Simulation summary

Calculations on the band of the bend of CH bonded to two C and Hf (mixed with the C-C stretch of CH bonded to two C and Hf; the 3rd highest in wavenumber of 5 such; 2 modes per cell) at the reacting site after the step N-H* + HfCp(NMe2)3 → N-Hf(C5H5)(NMe2)2* + HNMe2 on β-Si₃N₄(0001) with 6.0 NH₂/nm² and 6.0 NH/nm² (cell area 1.5 nm²) with r2SCAN+rVV10 (remark: not checked against measurements; the product may have lower forms) yield an IR intensity per cell from the dynamic dipole normal to the surface of 11 km/mol.